DFT results

compound; system; theory; remark; isotropic ⁶⁹Ga hyperfine coupling [MHz]; principal ⁶⁹Ga hyperfine value (smallest in size) [MHz]; principal ⁶⁹Ga hyperfine value (middle in size) [MHz]; principal ⁶⁹Ga hyperfine value (largest in size) [MHz]
amorphous gallium zinc oxide with an atomic Ga:Zn ratio of 5:1; "Ga atom (neighbours O at 1.80, 1.84, 1.89 and 1.91 Å; nearest metal Ga at 2.88 Å; 3.98 Å from the defect) at interstitial H (charge 0; as H on metal; nearest metals Zn at 1.9 Å, Ga at 1.9 Å, Ga at 2.2 Å, Ga at 2.9 Å and Zn at 2.9 Å)"; LAK on r2SCAN geometries; "a learned potential made the glass; the isotropic part lacks core polarization; this form is never the stable one in HSE06"; 31.4; 26.3; 26.7; 41.3
amorphous indium gallium oxide with an atomic In:Ga ratio of 1:5; "Ga atom (neighbours O at 1.83, 1.85 and 1.90 Å; nearest metal Ga at 3.15 Å; 1.72 Å from the defect) at an O vacancy (charge +1; the missing O was bonded to 3 Ga; nearest metals Ga at 1.7 Å, Ga at 1.8 Å, Ga at 2.3 Å, Ga at 2.7 Å and Ga at 3.4 Å)"; LAK on r2SCAN geometries; "not checked against measurements; a learned potential made the glass; the structure isn't a minimum in HSE06; the isotropic part lacks core polarization; this form is never the stable one in HSE06"; 709; 665; 668; 793
Ga2O3 in the amorphous state; "Ga atom (neighbours O at 1.78, 1.89 and 1.92 Å; nearest metal Ga at 2.97 Å; 1.65 Å from the defect) with the most spin in its sphere at an O vacancy (charge +1; the missing O was bonded to 4 Ga; nearest metals Ga at 1.7 Å, Ga at 2.1 Å, Ga at 2.2 Å, Ga at 2.3 Å and Ga at 3.3 Å)"; HSE06 on r2SCAN geometries; "not checked against measurements; a learned potential made the glass; this method's Ga and In couplings were 30 to 70% too small in two measured radicals; the isotropic part lacks core polarization; this form is never the stable one in HSE06"; 2768; 2689; 2690; 2925
amorphous InGaZnO4; "Ga atom (neighbours O at 1.82, 1.85, 1.86 and 1.93 Å; nearest metal Zn at 2.88 Å; 4.16 Å from the defect) at an O vacancy (charge +1; the missing O was bonded to 2 In and 1 Ga; nearest metals Ga at 1.9 Å, In at 2.1 Å, In at 3.0 Å, Ga at 3.7 Å and Ga at 3.7 Å)"; LAK on r2SCAN geometries; "not checked against measurements; a learned potential made the glass; it may ionize in a larger cell; the isotropic part lacks core polarization; this form is never the stable one in HSE06"; 146; 141; 142; 155